{"compound": "zinc-blende ZnS", "space_group": "F-43m", "system": "-2.4% uniaxial strain along [111], other dimensions held", "method": "PBE+D3(BJ)", "calculated energy gap [eV]": 2.36, "experimental value": "unstrained ZnS (β, F-43m): band gap = 3.6 eV (0 K)"}